[harmonic transition-state theory on r²SCAN+rVV10//rev-vdW-DF2] O–P bond cleavage in adsorbed PO, leaving O* and P*, on NiAl(110) with mixed Al/Ni termination (remark: the same calculation in rev-vdW-DF2 missed its lab check on barriers): log10(kf/s⁻¹) at 200 °C = 10.9, log10(kf/s⁻¹) at 300 °C = 11.2, log10(kf/s⁻¹) at 400 °C = 11.4, common logarithm of the rate constant of the back reaction in s⁻¹ per site, at 300 °C and unit coverages = 2.9
[rev-vdW-DF2//r²SCAN+rVV10] amorphous HfO2 with 6.7 OH per nm², reaction O-H* + HfI4 → O-HfI3* + HI at a full inhibitor layer of butanethiol (bound by BuSH + OH* → C4H9S* + H2O; 3.3 per nm²), less one molecule per cell,, 1.19 nm² cell (remark: not checked against measurements; an unconfirmed saddle; one patch of a glass that a learned potential made): apparent activation energy relative to the separated reactants = -0.64 eV, activation barrier from the adsorbed state = 0.68 eV, ΔETS = ETS(with inhibitor) − ETS(without inhibitor), best site on each surface = 1.09 eV
[rev-vdW-DF2 on r²SCAN+rVV10 geometries] hydrogenated amorphous silicon carbide (a-SiC:H, 42 at.% H, Si40C44H60 cell), one HCl molecule, single-cell bottleneck, center-to-nearest-atom distance 1.82 Å in the pristine glass, closest gas–glass approach 1.23 Å between H and H (remark: not checked against measurements; the glass is a bond-switching model; for the intact gas, which may also react with the glass; a lower path may be missing): activation energy of permeability (peak of the lowest-barrier path across the glass, gas-phase reference) = 1.29 eV, activation energy for diffusion, from the most stable site to the top of the easiest path through the glass = 1.57 eV
[scalar-relativistic LDA] neutral W atom interacting with a neutral Re atom in vacuum, zero of energy at infinitely separated atoms, lowest electronic state obtained (remark: not checked against measurements; lacks spin-orbit coupling, which matters here): interatomic potential at 1.8 Å = -5.216 eV, interatomic potential at 2 Å = -6.788 eV
[RPBE//rev-vdW-DF2] RuCl2(CO)3 adsorbed on Ru/Si-terminated CsCl-type RuSi(110) (remark: the same calculation in rev-vdW-DF2 missed its lab check): adsorption energy, with more negative values meaning stronger binding = -1.18 eV, formation energy relative to Ru(s), CH4(g), H2O(g), HCl(g) and H2(g) = 4.92 eV
[r2SCAN] amorphous InGaZnO4, O atom (bonded to 2 In and 1 Ga; 3.91 Å from the defect) at an O vacancy holding two H (charge 0; as two H on metals; the missing O was bonded to 2 In, 1 Ga and 1 Zn; nearest metals Ga at 2.1 Å, In at 2.2 Å, Zn at 2.3 Å, In at 2.5 Å and Zn at 3.2 Å) (remark: not checked against measurements; a learned potential made the glass; with the core hole its sign may differ): O 1s binding energy shift in the initial-state approximation, relative to the O mean in the pristine film = -0.38 eV, initial-state contribution to the O 1s binding energy shift, referenced to the same atom with no defect present = 0.01 eV
[HSE06 on r²SCAN+rVV10 geometries] tetragonal (P42/nmc) ZrO2 with Lu on 18.8% of the cation sites and compensating vacancies on 4.69% of the O sites, stress-free, one quasi-random Zr26Lu6O61 cell (remark: the same calculation in r2SCAN+rVV10 missed its lab check; the polar phase is strongly distorted; nearer to cubic than to tetragonal): ΔE vs. Pca2_1 = -56.9 meV per formula unit
[HSE06-D3(BJ)//r²SCAN+rVV10] amorphous SiO2 with 4.1 OH per nm², reaction O-H* + RuO4 → O-RuO3(OH)* at a full inhibitor layer of benzotriazole (bound by benzotriazole + OH* → C6H4N3* + H2O; 2.1 per nm²), less one molecule per cell,, 1.45 nm² cell (remark: not checked against measurements; one patch of a glass that a learned potential made; the reference layer relaxed to a lower form; the slab has a lower form): apparent activation energy relative to the separated reactants = 1.04 eV, activation barrier from the adsorbed state = 1.58 eV, ΔETS = ETS(with inhibitor) − ETS(without inhibitor), best site on each surface = 0.24 eV, E(adsorbed products) − E(separated reactants) = 0.80 eV
[RPBE ΔSCF on r²SCAN+rVV10 geometries] W(110) (clean surface), surface W atom (bonded to 10 W, and to Ru of the adsorbate; 0.1 Å above the adsorbate-free surface's top heavy atom) beside intact adsorbed RuCp2, at a coverage of 0.88/nm² (remark: its lab check passed, but had no case like this; partly dissociated, with a bond stretched by over 18%): W 4f7/2 core-electron binding energy (CEBE) from EF on a scale anchored to one measured line = 31.29 eV, tungsten 4f7/2 core-electron binding energy shift (ΔCEBE) from the same level in the substrate = -0.10 eV
[a mean-field microkinetic model on rev-vdW-DF2 (worse than guessing on published processes)] thermal ALD of IrSi on Si-terminated IrSi(011) (axes b < a < c) from Ir(acac)3, then SiH4, doses: 10 Pa for 2 s then 100 Pa for 10 s, with 5 s purges, acac: acetylacetonate (remark: this model missed its lab check; growth from the precursor alone may be false; the model has no sink for the precursor's carbon, so any that stays limits growth; unlimited, CVD-like growth from an endless supply of gas, off the film's composition, with solid SiO2 favoured): net number of Ir atoms deposited per unit area per cycle at 400 °C = 60 atoms/nm², net number of Si atoms deposited per unit area per cycle at 400 °C = 100 atoms/nm²
[HISS] Si, C-S pair (C_i–S_Si), total magnetic moment 1 μB for q = +1 and 0 μB for q = 0 (remark: the same atoms are lower as another defect; such values missed their lab check): lattice relaxation energy in charge state +1, starting from the relaxed structure of charge state 0 = 0.14 eV, Huang–Rhys factor for lattice relaxation after the charge-state change 0 → +1, evaluated in charge state +1 = 4.2, effective phonon energy ħΩ in charge state +1, along the +1/0 configuration coordinate = 33 meV, lattice relaxation energy in charge state 0, starting from the relaxed structure of charge state +1 = 0.15 eV, Huang–Rhys factor for lattice relaxation after the charge-state change +1 → 0, evaluated in charge state 0 = 4.2, effective phonon energy ħΩ in charge state 0, along the +1/0 configuration coordinate = 35 meV
[TASK] Ni3Si (Pm-3m, no. 221) (remark: not checked against measurements): ballistic conductance per unit area across the (001) plane = 0.267 ×10¹⁵ S/m², ballistic conductance per unit area across the (110) plane = 0.299 ×10¹⁵ S/m², ballistic conductance per unit area across the (111) plane = 0.302 ×10¹⁵ S/m², mean ballistic G/A, averaged over all planes = 0.293 ×10¹⁵ S/m²
[r2SCAN] a-In-Zn-O (cation ratio In:Zn = 1:2), O atom (of a hydroxyl; neighbours Zn at 1.94 Å (which has 4 O), In at 2.33 Å (4 O), In at 2.47 Å (7 O); H at 0.976 Å; 0.98 Å from the defect) at interstitial H (charge -1; as a hydroxyl; nearest metals Zn at 2.4 Å, Zn at 2.5 Å, In at 2.6 Å, In at 2.6 Å and In at 2.8 Å) (remark: such values missed their lab check; a learned potential made the glass; it may ionize in a larger cell; metals trap two of the electrons, and in HSE06 such forms are almost never as stable as charge +1; includes a lasting rearrangement of the glass): ¹⁷O C_Q = -5.64 MHz, ηQ = 0.30
[r²SCAN+rVV10//rev-vdW-DF2] NH2(a) + O(a) → NH(a) + OH(a) step at the silicon-terminated (011) plane of the MnP-type phase of RhSi (indexed with b < a < c) (remark: the same calculation in rev-vdW-DF2 missed its lab check; the top lies below the separated reactants or products): transition-state energy relative to the separately adsorbed reactants = 0.09 eV
[r²SCAN+rVV10] bare Cu(111) slab, reaction Hf(NMe2)4 → C8H23HfN4* + H* (by C-H scission; Hf(NMe2)4 = tetrakis(dimethylamido)hafnium) at a full inhibitor layer of 2,2,6,6-tetramethyl-3,5-heptanedione (enol) (bound by Hthd → C11H19O2* + ½ H2; 1.3 per nm²), supercell area of 1.48 nm² (remark: the inhibitors move aside, over an unknown barrier): length of the reacting C–H bond in the transition-state structure = 2.00 Å, length of the reacting H–Cu bond in the transition-state structure = 1.73 Å, length of the reacting C–Cu bond in the transition-state structure = 2.82 Å
[LC-ωPBE-D3(BJ)/SMD//B3LYP-D4] the aqueous cleavage of the Si-O bond of Si(OSiH3)(OH)2-OSiH3 (a cluster model of SiO2) by water (helped by NH3), 3 further explicit waters, etchant at 1 mol/L, associative path (remark: this method missed its lab check): effective activation Gibbs energy at 25 °C (maximum rise above the lowest preceding minimum, reactants included) = 69.1 kJ mol⁻¹, log10 of the Eyring rate constant per bond (s⁻¹) at 25 °C and 1 M etchant = 0.7
[LC-ωPBE-D3(BJ)/SMD//B3LYP-D4] aqueous cleavage of the Si-O bond of Si(CH3)3-OSi(OH)3 (a cluster model of a silylated oxide or low-k film) by water (helped by F⁻), 3 more waters included explicitly, 1 mol dm⁻³ etchant, proceeds directly with no adduct (remark: this method missed its lab check): ΔG of the reactant complex vs. separated reactants (25 °C) = 13.8 kJ mol⁻¹, Gibbs energy of the transition state relative to the separated reactants (Si-O forms, Si-O breaks and H transfer, 25 °C) = 118.0 kJ/mol, ΔG of the product complex vs. separated reactants (25 °C) = 29.8 kJ mol⁻¹
[HSE06] Al on Mo's site in a stack of amorphous Al2O3 between Mo(110) electrodes with 6.2 more O per nm², 1.0 Å from the electrode's outer plane at interface 1, at a site bonded to 6 Mo + 3 O, 8.9×10¹³ per cm² (remark: one site in one model; only its sign was checked against measurements): electron barrier shift (positive for an increase in effective work function) = -0.05 eV
[RPBE//rev-vdW-DF2] Ti(NH2)(a) → Ti(a) + NH2(a) on the TiN(100) surface terminated by both N and Ti: intrinsic activation energy of the surface step, from the adsorbed reactant = 1.62 eV
[r²SCAN on HSE06 geometries] wurtzite ZnO (P63mc), Sn on Zn's site next to a vacancy of Zn, charge +2, spin 1, about Cs symmetry, nucleus: Zn with 4 O at 1.97 to 1.98 Å, 3.55 Å from the atom with the most spin, mean of 2 alike (remark: the isotropic part lacks core polarization): isotropic part of the zinc-67 hyperfine coupling = -2.34 MHz, axial hyperfine parameter b(⁶⁷Zn) (where A∥ = a + 2b) = 0.19 MHz
[transition-state theory on r²SCAN-D4//PBE0-D3(BJ) with Lindemann falloff] gas-phase reaction Al(N(CH3)2)2(dmap) → Al(CH3N(CH2)CH2CH(CH3)O)(N(CH3)2) + HN(CH3)2, dmap: 1-dimethylamino-2-propoxide (remark: the same calculation in ωB97M-V missed its lab check on main-group rates; the saddle lies below the separated products): log10 of the rate coefficient in s⁻¹ at 300 °C with N2 as bath gas at 100 Pa = -1.8
[r²SCAN ΔSCF] MgO (Fm-3m), Sn on Mg's site, charge 0, atom: Mg with 6 O at 1.97 to 2.12 Å, 4.3 Å from the defect (remark: such values missed their lab check, which had only other elements; the frozen core may make Mg's shifts 10 to 20% too large): EB(Mg 2p) − EB(Mg 2p, perfect crystal) = -0.34 eV, initial-state contribution to the Mg 2p core-level shift relative to the perfect crystal = -0.24 eV, ΔEB(Mg 2p) due to final-state effects (vs. the pristine host) = -0.10 eV
[ωB97X-D3(BJ)] gaseous LuOF⁻, doublet, anion of: fluorooxolutetium: harm. freq. (mode 1/3, ascending) = 171 cm-1, harm. freq. (mode 2/3, ascending) = 470 cm-1, harm. freq. (mode 3/3, ascending) = 770 cm-1
[r²SCAN+rVV10] SrNbO3/t-PbZr0.5Ti0.5O3 (P4mm)/SrNbO3 (001) junction with NbO2-terminated electrodes at zero bias (short circuit), 17 cation planes thick, ending in PbO, ordered alloy, cubic perovskite SrNbO3 strained to fit the film, abrupt single-domain model (remark: not checked against measurements; sensitive to spin; carriers spilled into the film in r2SCAN+rVV10, so barriers and fields reflect a pinned band edge, not the interface): electric field across the film thickness (negative when opposing the polarisation) = -1.4 MV/cm
[harmonic transition-state theory on RPBE//rev-vdW-DF2] reaction Al(CH3CH(CH2)CH3)Cl* → Al(CH3CH(CH2)CH3)* + Cl* on Al-terminated θ-CuAl2(001): log10(kf/s⁻¹) at 200 °C = 9.0, log10(kf/s⁻¹) at 300 °C = 9.7, log10(kf/s⁻¹) at 400 °C = 10.2, common logarithm of the rate constant of the back reaction in s⁻¹ per site, at 300 °C and unit coverages = 10.1
[ωB97M-V//ωB97X-D3(BJ)] the reactant complex of the gas-phase reaction HfCl4 + cyclo[NHSiH2NHSiH2] → Hf(cyclo[NSiH2NHSiH2])Cl3 + HCl, singlet; second reactant: a molecular model of a silazane ring of two Si; surface modeled: silicon nitride (remark: not checked against measurements; a structure keeps a stray imaginary mode): H(298 K) − ΣH(free reactants, 298 K) = -90.3 kJ mol⁻¹
[HISS] molecule of O2 occupying an interstice of the amorphous Ga2O3 network, next to a void, where at charge 0 it settles as molecular O2 in the triplet state, both O atoms lacking bonds to metal cations (remark: a learned potential made the glass; not checked against measurements, and a related check on crystals missed; one site in one model): (2-/0) CTL below the CBM = 0.94 eV, (1-/0) CTL below the CBM = 0.66 eV, (2-/1-) CTL below the CBM = 1.22 eV
[LDA] polar orthorhombic (Pca21) HfO2 with Y on 3.12% of the cation sites and Ta on 3.12% of the cation sites, stress-free, one quasi-random Hf30YTaO64 cell (remark: not checked against measurements): bulk modulus (Voigt–Reuss–Hill average) = 236 GPa, shear modulus G (VRH) = 119 GPa
[HSE06 on r²SCAN geometries] amorphous indium gallium zinc oxide with an atomic ratio of In:Ga:Zn = 1:4:1, O atom (bonded to 1 In and 2 Ga; 3.22 Å from the defect) at interstitial H (charge +1; as a hydroxyl; nearest metals Ga at 2.3 Å, Zn at 2.5 Å, Ga at 2.5 Å, Ga at 2.5 Å and Zn at 2.8 Å) (remark: such values missed their lab check; a learned potential made the glass; the sign means little, as η is near 1): ¹⁷O C_Q = 4.84 MHz
[HSE06 (relaxed in HSE06)] V_O in a-In-Zn-O (In:Zn = 1:5), 150-atom supercell, sample 2, EF at the CBM, referenced to ½O2 (remark: a learned potential made the glass; not checked against measurements; a lower path may be missing): E_f + Em (lowest formation energy, long-range migration barrier), q = +2 = 3.22 eV
[transition-state theory on rev-vdW-DF2//r²SCAN+rVV10] bare Ru(0001) slab, reaction Ru(tmm)(CO)3 → Ru(tmm)(CO)2* + CO* (Ru(tmm)(CO)3 = tricarbonyl(trimethylenemethane)ruthenium) at a full inhibitor layer of trimethylamine (bound by NMe3 → C3H8N* + ½ H2; 3.2 per nm²), less one molecule per cell,, cell footprint 1.57 nm², gas pressure set to 10 Pa (remark: not checked against measurements; from a constrained structure, not a true saddle; the inhibitors move aside, over an unknown barrier; the top may be a constrained point on the way into the layer; with estimated vibrations): base-10 logarithm of the unimolecular rate constant from the adsorbed state in s⁻¹ at 250 °C = 6.1
[RPBE on r²SCAN geometries] RuAl (Pm-3m, no. 221), Ni on the Al site (NiAl), chemical potentials bounded by the elemental phases or spontaneous vacancy formation, competing compounds not considered (remark: not checked against measurements): dissolution energy of Ni from bulk Ni (Ru-rich) = 0.52 eV, dissolution energy of Ni from bulk Ni (Al-rich) = 1.79 eV